DFT results

1. cubic Ca3AsBr3 [Pm-3m]: DD-r2SCANH calculated lowest direct bandgap 3.301 eV